Calculated properties

- La2AlInO6 (R-3): TASK photon energy at which the absorption coefficient reaches 10 μm⁻¹ 5.952 eV, reflectance R at λ = 589 nm 10.66 %, RI at 589 nm 1.970, optical extinction coefficient at a wavelength of 589 nm 0.000, RI at 193 nm 2.554, optical extinction coefficient at a wavelength of 193 nm 0.566
- SiO2 (No. 182), uniaxially strained by -0.8% along [11-20]: PBEsol photon energy at which the absorption coefficient reaches 10 μm⁻¹ 7.714 eV, reflectance R at λ = 589 nm 4.047 %, RI at 589 nm 1.504, optical extinction coefficient at a wavelength of 589 nm 0.000, RI at 193 nm 1.677, optical extinction coefficient at a wavelength of 193 nm 0.003; vs observed: unstrained SiO2 (amorphous): refractive index = 1.46 (glass)
- barium strontium silver arsenide (BaSrAgAs) (No. 216): r2SCAN photon energy at which the absorption coefficient reaches 10 μm⁻¹ 0.820 eV, reflectance R at λ = 589 nm 27.90 %, RI at 589 nm 2.641, optical extinction coefficient at a wavelength of 589 nm 1.181, RI at 193 nm 1.110, optical extinction coefficient at a wavelength of 193 nm 1.785
- Sr2AgO2Br (No. 166): HSE06 photon energy at which the absorption coefficient reaches 10 μm⁻¹ 4.491 eV, reflectance R at λ = 589 nm 9.959 %, RI at 589 nm 1.922, optical extinction coefficient at a wavelength of 589 nm 0.000, RI at 193 nm 1.371, optical extinction coefficient at a wavelength of 193 nm 0.683